First-principles data

Q: What does r2SCAN meta-GGA give for an O atom (bonded to 2 In and 1 Ga; 3.29 Å from the defect) at an O vacancy holding two H (charge +2; as one H on metal and a hydroxyl; the missing O was bonded to 2 In, 1 Ga and 1 Zn; nearest metals In at 2.0 Å, Zn at 2.1 Å, Ga at 2.3 Å, In at 2.8 Å and Zn at 3.2 Å) in amorphous InGaZnO4 (remark: not checked against measurements; a learned potential made the glass; without the cell's charged background, about 0.2 eV higher per unit of positive charge; with the core hole its sign may differ)?
A: The O 1s XPS binding energy shift (initial-state approximation) referenced to the mean of all O sites in the defect-free film is 0.23 eV and the O 1s binding energy shift in the initial-state approximation, relative to the same atom without the defect is 0.06 eV.

Q: What does r2SCAN+rVV10//rev-vdW-DF2 give for solid C20H28N8Si (SMILES Cc1cc(C)n([Si](n2nc(C)cc2C)(n2nc(C)cc2C)n2nc(C)cc2C)n1) (molecular crystal, space group P-1, 4 formula units per primitive cell) (remark: the same calculation in rev-vdW-DF2 missed its lab check on differences between like compounds)?
A: The E_sub (no ZPE or thermal corrections) is 156.8 kJ/mol and the Δ_subH at 298 K (approximated by static Δ_subE − 2RT) is 151.9 kJ/mol.

Task: estimate the transition-state theory on HSE06-D3(BJ)//r2SCAN+rVV10 with a ωB97M-V cluster correction result for the etch step (*Si)2SiF2 + H2O(g) → (*Si)SiF2(OH) + *SiH (H2O breaking the Si-Si back bond; once the site has reacted with 1 F2) on Si(100)-(2×1), with one F on each dimer atom (1.18 nm² cell) (remark: r2SCAN+rVV10 missed its lab check on barriers).
Answer: log₁₀ of the barrier-crossing rate (s⁻¹ per free site) from the gas phase at 25 °C and 1 Torr -8.9, log₁₀ of the barrier-crossing rate (s⁻¹ per free site) from the gas phase at 250 °C and 1 Torr -4.4, log₁₀ of the barrier-crossing rate (s⁻¹ per free site) from the gas phase at 600 °C and 1 Torr -1.9, log10 of the rate constant in s⁻¹ for reaction from the adsorbed state at 25 °C -6.4, log10 of the rate constant in s⁻¹ for reaction from the adsorbed state at 250 °C 1.3 and log10 of the rate constant in s⁻¹ for reaction from the adsorbed state at 600 °C 5.3

Q: What does DFT (PBEsol) give for perovskite SrHfO3 ((001) film at 0% biaxial strain, space group Pnma, pseudocubic axes a ≤ b) (remark: the same calculation in r2SCAN+rVV10 missed its lab check; r2SCAN+rVV10 missed a lab check of how strain shifts anatase's soft mode)?
A: The soft TO mode frequency for E ∥ a is 132 1/cm, the soft-mode frequency (E ∥ b) is 123 1/cm, the soft-mode frequency (E ∥ c) is 132 1/cm, the fractional soft-mode contribution to ε_ion along a is 0.11, the relative contribution of the soft mode to the lattice dielectric constant along b is 0.25 and the fraction of the c-axis ionic permittivity due to the soft mode is 0.11.